Relaxed structures from a DFT study of a Si vacancy near the interface of SiO2 on Si0.75Ge0.25(110) strained to Si

They can include metastable forms and reference structures, such as a clean host or a free molecule. Learned potentials proposed many of the starting structures, and made any amorphous part.

A periodic cell (Ge24H6O73Si127, charge -4), relaxed in r2SCAN:
230
Lattice="10.8886 0 0 0 11.5491 0 -0.1192 0.8476 31.2664" pbc="T T T"
Si 1.512 4.098 0.58
Si 1.487 0.328 0.654
Si 7.945 2.163 0.67
Si 2.867 6.041 0.715
Si 7.978 6.079 0.661
Si 1.467 7.904 0.694
Si 2.73 9.889 0.748
Si 2.901 2.203 0.807
Si 8.083 9.938 0.84
Si 6.636 0.218 0.878
Si 6.69 4.136 0.87
Si 6.719 8.037 0.875
Si 0.015 0.303 2.537
Si 9.499 2.198 2.49
Si 0.025 4.118 2.485
Si 9.502 6.023 2.492
Ge 0.018 7.955 2.605
Si 4.03 6.047 2.746
Si 3.991 9.907 2.737
Si 9.54 9.931 2.653
Si 5.355 0.25 2.808
Si 4.043 2.183 2.823
Ge 5.41 4.122 2.847
Ge 5.403 7.995 2.827
Si 8.175 2.189 4.518
Si 1.284 4.154 4.531
Si 8.21 6.04 4.532
Si 1.221 0.271 4.603
Si 2.666 6.044 4.64
Si 6.789 0.288 4.653
Ge 2.615 2.19 4.692
Si 6.864 4.125 4.702
Si 1.302 7.947 4.653
Si 6.833 7.943 4.713
Ge 2.647 9.91 4.682
Ge 8.197 9.902 4.652
Ge 9.474 2.134 6.545
Ge -0.024 4.131 6.545
Si 4.083 6.044 6.546
Si 9.509 6.087 6.51
Si 0.026 0.24 6.624
Si 5.459 0.256 6.599
Si 5.464 4.137 6.596
Si -0.026 7.993 6.596
Si 5.442 7.979 6.619
Si 4.078 9.9 6.62
Si 9.522 9.917 6.638
Ge 4.059 2.198 6.663
Si 6.829 0.257 8.507
Si 1.333 4.059 8.54
Si 6.808 4.077 8.514
Ge 2.68 6.038 8.501
Ge 8.131 6.063 8.475
Si 1.341 8.022 8.529
Si 2.68 9.949 8.522
Si 2.614 2.104 8.565
Si 8.18 2.173 8.579
Si 6.802 8.047 8.552
Si 8.242 9.924 8.621
Ge 1.088 11.777 8.824
Si 9.7 1.804 10.392
Si 10.782 3.95 10.412
Si 4.092 6.084 10.43
Ge 9.639 6.081 10.403
Si 10.813 8.188 10.424
Si 9.822 10.391 10.399
Ge 5.408 11.812 10.448
Si 3.982 2.185 10.468
Ge 5.408 4.101 10.458
Si 5.432 8.002 10.479
Si 4.018 9.867 10.471
Si 1.132 11.781 12.039
Si 8.195 2.169 12.212
Si 1.32 4.052 12.298
Ge 2.637 6.056 12.321
Ge 8.142 6.052 12.339
Si 1.31 8.054 12.348
Ge 8.259 9.925 12.256
Si 2.608 2.075 12.376
Si 6.824 4.061 12.385
Si 6.799 8.031 12.407
Si 2.648 9.986 12.397
Si 6.815 11.828 12.389
Ge 9.536 2.18 14.193
Ge 0.088 11.767 14.23
Si 4.047 2.162 14.252
Si 0.009 4.133 14.253
Si 5.427 4.061 14.286
Ge 4.108 6.067 14.285
Si 9.544 6.061 14.269
Si -0.03 7.995 14.302
Si 5.435 8.042 14.347
Si 4.031 9.924 14.335
Si 9.493 9.893 14.319
Si 5.427 11.824 14.292
Si 1.464 4.092 16.117
Si 2.786 2.156 16.226
Ge 8.218 2.187 16.223
Si 6.754 4.087 16.221
Si 2.74 6.029 16.231
Ge 8.093 6.054 16.173
Si 8.098 9.906 16.226
Si 6.765 11.822 16.232
Ge 1.318 7.972 16.312
Si 2.722 9.927 16.34
Si 1.347 11.844 16.294
Si 6.699 8.021 16.355
Si 0.198 4.186 18.029
Si 9.53 5.936 18.03
Si 9.674 2.316 18.134
Si 9.42 9.975 18.136
Si 4.125 2.181 18.176
Si 5.465 4.104 18.186
Si 4.046 5.979 18.167
Si 10.677 7.977 18.211
Si -0.012 11.811 18.226
Si 5.459 11.792 18.184
Si 5.293 7.944 18.325
Si 4.001 9.973 18.346
H 3.23 2.182 19.378
O 8.665 2.74 19.394
O 8.643 5.499 19.377
O 1.038 4.33 19.48
O 6.416 11.726 19.55
O 6.405 4.104 19.57
O 3.141 5.953 19.564
O 8.545 10.109 19.558
O 0.831 11.592 19.651
O 6.099 7.669 19.789
O 3.127 10.272 19.752
Si 7.983 4.117 19.901
Si 1.915 5.334 20.393
Si 7.432 10.856 20.437
Si 0.286 7.923 20.48
Si 1.768 10.641 20.557
O 1.034 6.554 20.991
O 1.078 9.249 21.01
H 9.868 7.942 21.175
Si 6.118 8.192 21.299
O 6.677 9.71 21.318
O 8.242 4.112 21.489
O 8.085 11.886 21.516
O 2.483 4.512 21.672
O 4.642 8.23 22.001
O 1.972 11.444 21.958
O 6.978 7.212 22.302
O 3.095 2.101 22.606
O 4.947 3.982 22.575
Si 3.346 3.694 22.724
Si 8.719 4.59 22.924
Si 7.696 0.827 22.996
O 6.595 2.003 23.017
O 9.185 6.148 23.015
Si 2.081 0.966 23.149
O 9.965 3.713 23.446
Si 8.103 7.267 23.477
O 0.702 1.675 23.64
Si 6.082 3.415 23.594
Si 4.462 8.338 23.6
O 8.429 8.86 23.659
O 9.02 1.276 23.786
O 7.372 4.367 23.828
O 7.019 11.161 23.793
O 3.223 9.282 23.989
Si 10.206 2.288 24.177
O 4.123 6.866 24.214
O 2.932 4.066 24.262
O 5.83 8.918 24.264
Si 7.241 9.706 24.408
O 2.676 11.777 24.475
H 0.411 9.168 24.774
O 0.8 10.041 24.851
O 5.339 3.279 25.041
O 7.83 6.848 25.046
Si 2.398 10.262 24.979
Si 3.888 3.801 25.551
Si 3.606 6.702 25.745
O 10.123 2.541 25.785
O 2.002 6.968 25.842
O 7.62 9.918 25.966
O 10.29 7.162 26.122
O 9.079 4.887 26.34
O 3.994 5.235 26.308
Si 8.808 6.481 26.291
O 3.259 2.68 26.509
O 2.885 10.027 26.512
H 6.694 12.247 26.481
O 4.369 7.842 26.583
Si 0.806 7.04 26.933
Si 9.466 3.441 26.966
Si 6.796 10.882 26.996
O 5.333 10.26 27.174
Si 4.086 9.27 27.296
O 8.133 2.801 27.633
O 8.134 7.05 27.637
O 1.385 1.311 27.785
O 0.881 5.753 27.874
O 1.018 8.307 27.892
Si 2.662 2.281 27.95
O 10.49 3.588 28.211
O 7.504 10.878 28.442
O 9.884 12.031 28.556
O 2.19 3.642 28.693
O 9.703 9.435 28.718
O 3.762 1.492 28.833
Si 0.806 4.466 28.838
O 3.87 8.89 28.85
O 7.386 4.96 28.89
Si 7.452 3.362 29.007
Si 7.423 6.557 29.009
Si 0.56 12.13 28.973
O 5.925 2.856 29.067
O 5.912 7.148 29.072
Si 0.378 9.187 29.078
O 1.135 10.619 29.104
Si 8.952 10.818 29.118
Si 4.808 2.073 29.934
Si 4.772 7.992 29.876
O 8.306 2.924 30.314
O 8.315 6.983 30.294
O 0.699 1.343 30.384
O 0.572 4.875 30.372
O 0.506 8.521 30.531
O 3.777 6.991 30.659
O 8.865 10.912 30.711
O 5.542 0.916 30.779
O 3.982 3.054 30.908
O 5.541 9.006 30.859
H 3.537 10.754 30.855
H 5.62 5.026 30.994

A periodic cell (Ge24H6O73Si127, charge -3, net moment 1 μB), relaxed in r2SCAN:
230
Lattice="10.8886 0 0 0 11.5491 0 -0.1192 0.8476 31.2664" pbc="T T T"
Si 1.49 4.115 0.574
Si 1.477 0.341 0.656
Si 7.925 2.179 0.665
Si 2.847 6.056 0.711
Si 7.958 6.096 0.652
Si 1.448 7.918 0.682
Si 2.714 9.901 0.744
Si 2.884 2.222 0.806
Si 8.06 9.953 0.835
Si 6.617 0.235 0.879
Si 6.671 4.153 0.859
Si 6.698 8.051 0.868
Si -0.011 0.321 2.539
Si 9.478 2.22 2.488
Si 0.004 4.139 2.484
Si 9.476 6.042 2.49
Ge -0.001 7.969 2.599
Si 4.011 6.063 2.743
Si 3.976 9.923 2.732
Si 9.52 9.943 2.652
Si 5.339 0.266 2.812
Si 4.03 2.2 2.819
Ge 5.394 4.14 2.836
Ge 5.383 8.01 2.821
Si 8.152 2.214 4.508
Si 1.266 4.176 4.528
Si 8.187 6.061 4.533
Si 1.224 0.288 4.582
Si 2.652 6.063 4.64
Si 1.282 7.96 4.647
Ge 8.171 9.918 4.645
Si 6.772 0.31 4.656
Ge 2.603 2.217 4.687
Si 6.838 4.146 4.693
Si 6.803 7.962 4.71
Ge 2.633 9.919 4.678
Ge 9.449 2.184 6.535
Ge 10.856 4.169 6.541
Si 4.06 6.057 6.55
Si 9.472 6.103 6.515
Si 5.448 0.28 6.606
Si 10.838 0.261 6.552
Ge 4.061 2.233 6.641
Si 5.462 4.17 6.599
Si 5.415 7.99 6.619
Si 10.857 7.984 6.599
Si 4.064 9.925 6.615
Si 9.504 9.9 6.626
Ge 1.298 0.309 8.542
Si 6.781 0.293 8.541
Si 8.103 2.234 8.523
Si 1.318 4.127 8.537
Ge 8.112 6.054 8.487
Si 1.346 7.997 8.53
Si 8.13 9.915 8.542
Si 2.685 2.241 8.588
Si 6.715 4.116 8.563
Ge 2.75 6.043 8.563
Si 6.744 8.009 8.569
Si 2.708 9.901 8.555
Si 10.821 4.119 10.444
Si 10.754 0.377 10.502
Si 4.048 2.266 10.48
Si 4.196 5.965 10.489
Ge 9.487 6.103 10.513
Si -0.003 8.034 10.463
Si 5.43 7.958 10.533
Si 4.04 9.851 10.501
Si 9.508 9.944 10.461
Ge 5.374 11.826 10.491
Si 9.317 2.301 10.552
Ge 5.679 4.029 10.742
Si 6.79 0.45 12.419
Si 2.695 2.203 12.406
Si 7.661 2.7 12.379
Si 1.309 4.107 12.367
Ge 7.921 5.749 12.402
Ge 2.721 6.039 12.362
Si 6.823 7.945 12.446
Si 1.328 8.004 12.417
Si 2.679 9.915 12.43
Ge 8.105 9.965 12.401
Si 1.322 11.845 12.37
Ge 9.367 2.307 14.137
Si 5.701 3.934 14.095
Si 9.476 6.089 14.228
Si 4.102 2.211 14.312
Si -0.038 4.176 14.297
Ge 4.244 5.925 14.279
Si -0.053 7.979 14.34
Si 5.397 11.817 14.311
Ge 10.825 11.869 14.324
Si 5.428 7.994 14.357
Si 4.037 9.897 14.385
Si 9.485 9.898 14.356
Si 1.457 4.11 16.131
Si 2.774 2.175 16.238
Si 6.709 4.08 16.218
Si 2.791 6.01 16.197
Ge 8.075 6.038 16.173
Si 8.072 9.909 16.248
Si 6.754 11.835 16.243
Ge 8.203 2.211 16.262
Ge 1.334 7.955 16.316
Si 1.324 11.872 16.303
Si 6.69 8.01 16.363
Si 2.691 9.936 16.354
Si 0.189 4.201 18.044
Si 9.51 5.941 18.033
Si 9.413 9.973 18.149
Si 4.112 2.191 18.19
Si 9.668 2.33 18.158
Si 5.459 4.111 18.201
Si 4.039 5.979 18.171
Si 10.677 7.973 18.212
Si -0.038 11.821 18.239
Si 5.444 11.799 18.195
Si 5.281 7.947 18.328
Si 3.985 9.978 18.36
H 3.212 2.179 19.388
O 8.665 2.754 19.419
O 8.625 5.511 19.381
O 1.021 4.344 19.497
O 3.109 5.98 19.549
O 6.417 11.732 19.548
O 6.393 4.103 19.59
O 8.534 10.102 19.566
O 0.839 11.594 19.637
O 6.098 7.685 19.785
O 3.11 10.253 19.771
Si 7.971 4.13 19.917
Si 1.905 5.351 20.401
Si 7.425 10.86 20.443
Si 0.269 7.926 20.487
Si 1.751 10.643 20.566
O 1.025 6.569 21.007
O 1.033 9.266 21.034
H 9.84 7.937 21.164
Si 6.119 8.198 21.299
O 6.663 9.721 21.323
O 8.233 4.134 21.503
O 8.085 11.888 21.52
O 2.493 4.532 21.671
O 4.645 8.221 22
O 1.938 11.45 21.969
O 6.992 7.224 22.295
O 3.086 2.113 22.591
O 4.949 3.988 22.582
Si 3.348 3.706 22.723
Si 8.715 4.602 22.938
Si 7.695 0.832 23
O 6.6 2.012 23.02
O 9.188 6.158 23.033
Si 2.079 0.984 23.15
O 9.96 3.719 23.451
Si 8.105 7.282 23.481
Si 6.082 3.42 23.602
Si 4.468 8.341 23.599
O 0.7 1.681 23.657
O 8.436 8.876 23.663
O 9.026 1.272 23.788
O 7.37 4.373 23.844
O 7.016 11.169 23.799
O 3.244 9.31 23.973
H 0.426 9.616 24.118
Si 10.201 2.297 24.183
O 4.116 6.876 24.219
O 2.93 4.067 24.263
O 5.837 8.916 24.264
Si 7.241 9.714 24.414
O 2.679 11.784 24.466
O 0.828 9.902 24.942
O 5.333 3.273 25.047
O 7.81 6.865 25.045
Si 2.407 10.265 24.974
Si 3.886 3.808 25.553
Si 3.595 6.706 25.748
O 10.11 2.55 25.793
O 1.994 6.954 25.845
O 7.609 9.929 25.976
O 10.265 7.156 26.133
O 9.036 4.891 26.34
O 4 5.242 26.308
Si 8.786 6.49 26.288
O 3.246 2.697 26.518
O 2.877 10.056 26.514
H 6.674 12.256 26.488
O 4.349 7.853 26.59
Si 0.789 7.071 26.917
Si 9.449 3.456 26.964
Si 6.781 10.891 27.001
O 5.322 10.262 27.192
Si 4.067 9.282 27.296
O 8.123 2.807 27.643
O 8.105 7.058 27.636
O 1.362 1.34 27.806
O 0.865 5.801 27.898
O 1.01 8.34 27.879
Si 2.641 2.31 27.956
O 10.473 3.62 28.21
O 7.486 10.894 28.452
O 9.864 12.051 28.571
O 2.171 3.67 28.703
O 9.688 9.451 28.726
O 3.735 1.516 28.849
Si 0.787 4.502 28.832
O 7.375 4.969 28.915
O 3.845 8.904 28.854
Si 7.443 3.371 29.01
Si 7.405 6.569 29.006
Si 0.539 12.15 28.985
O 5.915 2.866 29.083
O 5.894 7.156 29.084
Si 0.366 9.206 29.067
O 1.118 10.642 29.123
Si 8.935 10.832 29.12
Si 4.789 2.092 29.938
Si 4.751 8.006 29.871
O 8.296 2.93 30.323
O 8.296 7.004 30.295
O 0.665 1.355 30.408
O 0.548 4.888 30.379
O 0.495 8.534 30.524
O 3.761 7.004 30.667
O 8.85 10.923 30.72
O 5.512 0.933 30.795
O 3.971 3.076 30.922
O 5.514 9.02 30.864
H 3.529 10.769 30.859
H 5.596 5.042 30.99

A periodic cell (Ge24H6O73Si127, charge -1, net moment 1 μB), relaxed in r2SCAN:
230
Lattice="10.8886 0 0 0 11.5491 0 -0.1192 0.8476 31.2664" pbc="T T T"
Si 1.501 0.305 0.642
Si 7.943 2.142 0.646
Si 1.515 4.079 0.565
Si 7.973 6.061 0.646
Si 2.87 6.021 0.7
Si 1.469 7.882 0.674
Si 2.734 9.863 0.728
Si 2.908 2.185 0.796
Si 8.081 9.916 0.823
Si 6.637 0.196 0.859
Si 6.692 4.115 0.861
Si 6.717 8.017 0.86
Si 0.011 0.276 2.524
Si 9.502 2.175 2.468
Si 0.027 4.094 2.477
Si 9.499 5.997 2.484
Ge 0.022 7.921 2.593
Si 9.545 9.896 2.641
Si 4.039 6.018 2.736
Si 4 9.876 2.715
Si 5.362 0.218 2.795
Si 4.058 2.155 2.81
Ge 5.419 4.096 2.843
Ge 5.407 7.966 2.816
Si 8.176 2.158 4.484
Si 1.29 4.126 4.518
Si 8.211 6.008 4.524
Si 1.251 0.236 4.56
Si 6.798 0.253 4.635
Si 2.68 6.008 4.634
Si 1.31 7.904 4.636
Ge 8.203 9.864 4.634
Ge 2.624 2.167 4.669
Si 6.869 4.091 4.699
Si 6.832 7.91 4.7
Ge 2.654 9.864 4.656
Si -0.017 0.206 6.53
Ge 9.477 2.122 6.503
Ge -0.009 4.106 6.531
Si 4.089 5.991 6.547
Si 9.504 6.044 6.501
Si 5.463 0.216 6.573
Ge 4.083 2.171 6.62
Si 5.486 4.1 6.607
Si 0.004 7.92 6.591
Si 5.438 7.927 6.601
Si 9.54 9.841 6.614
Si 4.085 9.857 6.586
Ge 1.353 0.236 8.501
Si 8.155 2.132 8.502
Si 6.802 4.038 8.548
Si 1.321 4.051 8.539
Ge 8.131 6.016 8.465
Si 1.379 7.924 8.528
Si 2.74 9.829 8.527
Si 8.152 9.861 8.517
Si 6.789 11.777 8.5
Si 2.721 2.189 8.572
Ge 2.776 5.952 8.559
Si 6.757 7.965 8.553
Ge 9.549 6.01 10.446
Si 9.522 9.867 10.434
Si 10.816 11.82 10.437
Si 9.346 2.105 10.521
Si 4.054 2.162 10.5
Si 10.806 3.981 10.452
Si 4.192 5.96 10.52
Si 5.43 7.936 10.511
Si 0.019 7.973 10.453
Si 4.033 9.828 10.491
Ge 5.428 11.758 10.473
Ge 5.625 3.964 10.641
Si 6.917 0.505 12.316
Si 1.302 11.837 12.349
Si 2.679 2.192 12.406
Si 1.292 4.093 12.368
Ge 2.688 6.033 12.363
Ge 8.128 5.976 12.432
Si 1.326 8.015 12.415
Si 6.754 7.976 12.449
Si 2.683 9.919 12.428
Ge 8.117 9.947 12.37
Si 7.146 3.759 12.649
Ge 9.167 2.513 14.021
Ge 10.701 0.434 14.224
Si 5.478 11.856 14.229
Si 4.067 2.168 14.31
Si 5.492 4.031 14.347
Si -0.037 4.207 14.307
Ge 4.14 6.044 14.317
Si 9.545 6.154 14.326
Si 9.456 9.95 14.345
Si 5.411 8.048 14.39
Si -0.028 8.068 14.351
Si 4.042 9.968 14.368
Si 2.751 2.2 16.248
Ge 8.181 2.256 16.242
Si 1.433 4.134 16.15
Si 2.736 6.053 16.243
Ge 8.059 6.091 16.202
Si 8.06 9.956 16.246
Si 1.234 11.949 16.237
Si 6.74 11.88 16.216
Si 6.707 4.13 16.335
Ge 1.319 8.018 16.341
Si 2.649 10.015 16.314
Si 6.678 8.059 16.383
Si 0.17 4.232 18.072
Si 9.495 5.977 18.058
Si 4.082 2.209 18.212
Si 9.637 2.368 18.153
Si 4.001 6.029 18.213
Si 10.661 8.008 18.232
Si 9.395 10.004 18.153
Si 5.436 11.835 18.176
Si -0.067 11.859 18.228
Si 5.404 4.151 18.284
Si 5.248 7.995 18.337
Si 3.952 10.039 18.33
H 3.165 2.169 19.393
O 8.588 2.787 19.364
O 8.577 5.542 19.372
O 1.011 4.377 19.508
O 6.414 11.747 19.51
O 3.054 6.055 19.565
O 8.517 10.126 19.558
O 0.844 11.634 19.591
O 6.351 4.149 19.651
O 3.108 10.315 19.74
O 6.054 7.743 19.785
Si 7.942 4.159 19.937
Si 1.875 5.39 20.436
Si 7.409 10.891 20.443
Si 0.252 7.971 20.514
Si 1.75 10.695 20.552
O 0.974 6.596 21.028
O 1.049 9.306 20.99
H 9.817 8.014 21.168
Si 6.087 8.237 21.315
O 6.638 9.758 21.314
O 8.287 4.133 21.496
O 8.065 11.93 21.499
O 2.485 4.566 21.681
O 1.95 11.507 21.932
O 4.612 8.262 22.006
O 6.965 7.254 22.29
O 3.089 2.143 22.59
O 4.939 4.027 22.581
Si 3.343 3.734 22.738
Si 8.726 4.629 22.944
Si 7.689 0.87 22.99
O 6.589 2.046 22.996
O 9.172 6.194 23.005
Si 2.08 1.009 23.146
O 9.974 3.766 23.475
Si 8.086 7.305 23.479
O 0.703 1.716 23.634
Si 6.075 3.449 23.596
Si 4.438 8.368 23.611
O 8.406 8.898 23.661
O 9.022 1.324 23.758
O 7.365 4.404 23.822
O 7.019 11.204 23.79
O 3.188 9.298 23.995
Si 10.209 2.323 24.176
O 4.122 6.889 24.219
O 2.925 4.088 24.276
O 5.808 8.965 24.256
Si 7.221 9.748 24.411
O 2.679 11.802 24.456
H 0.367 9.239 24.854
O 0.78 10.104 24.861
O 5.335 3.296 25.042
O 7.825 6.874 25.046
Si 2.381 10.296 24.983
Si 3.889 3.82 25.56
Si 3.607 6.717 25.75
O 10.126 2.548 25.788
O 2.001 6.967 25.848
O 7.591 9.951 25.973
O 10.289 7.17 26.132
O 9.069 4.897 26.337
O 4.003 5.253 26.318
Si 8.805 6.493 26.284
H 6.673 0.728 26.522
O 3.257 2.7 26.522
O 2.873 10.054 26.516
O 4.362 7.864 26.589
Si 0.807 7.042 26.934
Si 9.465 3.453 26.958
Si 6.774 10.904 27.016
O 5.314 10.283 27.213
Si 4.068 9.29 27.299
O 8.132 2.806 27.626
O 8.131 7.048 27.64
O 1.379 1.315 27.803
O 0.881 5.767 27.897
O 1.025 8.314 27.893
Si 2.655 2.289 27.953
O 10.479 3.598 28.215
O 7.494 10.877 28.462
O 9.877 12.031 28.57
O 2.181 3.638 28.722
O 9.7 9.428 28.722
O 3.75 1.49 28.842
Si 0.798 4.469 28.835
O 7.381 4.955 28.924
O 3.852 8.89 28.858
Si 7.457 3.356 28.997
Si 7.424 6.554 29.002
Si 0.552 12.127 28.978
O 5.934 2.841 29.081
O 5.916 7.147 29.085
Si 0.375 9.184 29.073
O 1.129 10.619 29.137
Si 8.948 10.811 29.114
Si 4.809 2.058 29.925
Si 4.763 7.989 29.862
O 8.313 2.909 30.31
O 8.317 6.976 30.299
O 0.68 1.331 30.407
O 0.56 4.863 30.385
O 0.499 8.507 30.532
O 3.782 6.976 30.662
O 8.877 10.892 30.719
O 5.53 0.895 30.783
O 4 3.038 30.926
O 5.519 8.993 30.876
H 3.556 10.728 30.851
H 5.592 5.009 31.015

A periodic cell (Ge24H6O73Si127, charge -1, net moment 1 μB), relaxed in r2SCAN:
230
Lattice="10.8886 0 0 0 11.5491 0 -0.1192 0.8476 31.2664" pbc="T T T"
Si 1.479 0.356 0.635
Si 7.929 2.195 0.642
Si 1.497 4.131 0.558
Si 7.962 6.115 0.645
Si 2.853 6.074 0.693
Si 1.451 7.934 0.677
Si 2.713 9.917 0.737
Si 2.889 2.235 0.786
Si 6.677 4.171 0.847
Si 8.069 9.97 0.826
Si 6.626 0.25 0.87
Si 6.704 8.072 0.861
Si -0.005 0.345 2.522
Si 9.487 2.244 2.455
Si 0.007 4.168 2.471
Si 9.476 6.075 2.492
Ge 0.009 7.992 2.6
Si 9.529 9.967 2.647
Si 4.016 6.095 2.726
Si 3.974 9.946 2.727
Si 5.338 0.285 2.796
Si 4.039 2.223 2.798
Ge 5.388 4.171 2.815
Ge 5.387 8.04 2.815
Si 8.129 2.246 4.445
Si 1.285 4.208 4.502
Si 8.171 6.105 4.527
Si 1.228 0.322 4.564
Si 6.765 0.33 4.636
Si 2.673 6.096 4.628
Si 1.294 7.988 4.643
Ge 8.181 9.954 4.642
Ge 2.611 2.242 4.659
Si 6.835 4.181 4.665
Si 6.786 8.021 4.718
Ge 2.63 9.953 4.675
Ge 9.443 2.215 6.431
Si 10.849 0.314 6.537
Ge 10.862 4.19 6.5
Si 4.102 6.108 6.531
Si 9.493 6.135 6.482
Si 5.446 0.292 6.593
Ge 4.061 2.242 6.614
Si 5.471 4.177 6.579
Si 10.855 8.032 6.581
Si 5.402 8.071 6.644
Si 9.515 9.952 6.624
Si 3.978 10.002 6.668
Ge 8.118 6.09 8.438
Si 6.819 0.274 8.502
Si 8.172 2.19 8.454
Si 2.661 2.254 8.542
Si 6.799 4.112 8.505
Si 1.368 4.188 8.468
Ge 2.732 6.131 8.484
Si 1.322 8.069 8.52
Si 6.789 8.079 8.563
Si 8.249 9.955 8.615
Si 2.561 10.052 8.623
Ge 1.022 0.509 8.698
Si 9.77 1.979 10.178
Si 0.009 4.042 10.371
Si 4.105 6.082 10.433
Ge 9.559 6.053 10.395
Ge 5.414 11.814 10.445
Si 3.987 2.184 10.468
Ge 5.426 4.089 10.457
Si 0.006 8.044 10.469
Si 5.424 8.005 10.482
Si 3.999 9.888 10.492
Si 9.716 10.084 10.531
Si 8.324 2.047 12.165
Si 1.151 11.668 12.192
Si 1.34 4.03 12.318
Si 6.894 3.976 12.334
Ge 2.693 6.001 12.344
Si 2.592 2.034 12.354
Ge 8.145 6 12.366
Si 1.342 7.972 12.411
Si 6.763 7.962 12.426
Ge 8.215 9.846 12.378
Si 2.681 9.896 12.442
Si 6.833 11.79 12.374
Si 4.046 2.098 14.239
Ge 9.566 2.137 14.206
Si 5.483 3.962 14.255
Si 0.025 4.096 14.264
Ge 4.158 5.986 14.29
Si 9.548 6.015 14.292
Si -0.011 7.934 14.348
Ge 0.072 11.707 14.326
Si 5.452 11.783 14.291
Si 5.443 7.981 14.381
Si 9.502 9.823 14.393
Si 4.055 9.878 14.374
Si 1.482 4.043 16.122
Si 2.808 2.112 16.229
Ge 8.232 2.139 16.228
Si 6.758 4.025 16.224
Si 2.773 5.966 16.231
Ge 8.09 5.998 16.181
Si 6.775 11.78 16.234
Ge 1.35 7.916 16.339
Si 8.091 9.855 16.268
Si 1.382 11.795 16.33
Si 6.704 7.966 16.382
Si 2.746 9.877 16.373
Si 0.213 4.149 18.037
Si 9.542 5.895 18.031
Si 9.692 2.28 18.148
Si 4.136 2.134 18.186
Si 5.471 4.057 18.203
Si 4.059 5.935 18.183
Si 10.696 7.93 18.225
Si 9.435 9.931 18.167
Si -0.004 11.771 18.25
Si 5.479 11.753 18.195
Si 5.301 7.899 18.359
Si 4.022 9.934 18.382
H 3.21 2.129 19.36
O 8.669 2.711 19.377
O 8.645 5.464 19.359
O 1.053 4.294 19.472
O 3.127 5.926 19.546
O 6.473 11.699 19.517
O 6.421 4.063 19.564
O 8.573 10.069 19.58
O 0.86 11.553 19.643
O 6.109 7.631 19.801
O 3.148 10.251 19.765
Si 7.996 4.086 19.917
Si 1.923 5.295 20.406
Si 0.299 7.887 20.506
Si 7.454 10.83 20.456
Si 1.787 10.616 20.583
O 1.033 6.511 20.992
O 1.1 9.214 21
H 9.869 7.92 21.168
Si 6.118 8.167 21.318
O 6.664 9.691 21.298
O 8.271 4.095 21.489
O 8.097 11.869 21.519
O 2.505 4.475 21.662
O 4.638 8.206 21.999
O 1.974 11.429 21.964
O 6.987 7.194 22.304
O 3.11 2.077 22.6
O 4.961 3.964 22.573
Si 3.365 3.668 22.733
Si 8.734 4.581 22.936
Si 7.71 0.816 23.007
O 6.616 1.997 23.012
O 9.192 6.142 23.014
Si 2.091 0.955 23.161
O 9.978 3.703 23.45
Si 8.108 7.258 23.486
O 0.716 1.671 23.644
Si 6.093 3.402 23.601
Si 4.455 8.327 23.603
O 8.427 8.852 23.659
O 9.039 1.26 23.786
O 7.381 4.361 23.826
O 7.023 11.149 23.788
O 3.214 9.271 23.979
Si 10.219 2.278 24.184
O 4.121 6.857 24.221
O 2.942 4.049 24.262
O 5.828 8.909 24.253
Si 7.237 9.696 24.413
O 2.686 11.763 24.479
H 0.381 9.18 24.799
O 0.79 10.047 24.831
O 5.347 3.269 25.045
Si 2.388 10.248 24.973
O 7.832 6.842 25.051
Si 3.898 3.797 25.556
O 10.126 2.537 25.791
Si 3.613 6.699 25.756
O 2.011 6.977 25.862
O 7.603 9.912 25.975
O 10.294 7.179 26.122
O 9.093 4.896 26.344
O 3.998 5.23 26.314
Si 8.818 6.489 26.29
O 3.261 2.685 26.521
O 2.865 10.005 26.508
H 6.692 12.255 26.469
O 4.383 7.838 26.594
Si 0.806 7.052 26.937
Si 9.468 3.446 26.961
Si 6.779 10.891 26.99
O 5.312 10.28 27.175
Si 4.079 9.272 27.286
O 8.123 2.821 27.625
O 8.145 7.059 27.64
O 1.373 1.323 27.797
O 0.868 5.765 27.882
O 1.005 8.315 27.912
Si 2.65 2.294 27.953
O 10.479 3.588 28.221
O 7.479 10.895 28.447
O 9.863 12.052 28.559
O 2.178 3.648 28.713
O 9.68 9.452 28.724
Si 0.792 4.475 28.831
O 3.858 8.905 28.849
O 3.741 1.505 28.854
O 7.38 4.981 28.921
Si 7.445 3.381 28.992
Si 7.43 6.58 29.004
Si 0.538 12.146 28.972
O 5.919 2.874 29.073
O 5.924 7.18 29.092
Si 0.354 9.204 29.077
O 1.112 10.637 29.132
Si 8.93 10.837 29.108
Si 4.796 2.097 29.928
Si 4.767 8.019 29.866
O 8.297 2.938 30.308
O 8.319 7.011 30.301
O 0.663 1.36 30.396
O 0.552 4.891 30.374
O 0.469 8.547 30.544
O 3.779 7.013 30.666
O 8.852 10.935 30.712
O 5.522 0.943 30.794
O 3.985 3.085 30.918
O 5.51 9.038 30.873
H 3.546 10.781 30.868
H 5.592 5.065 30.988
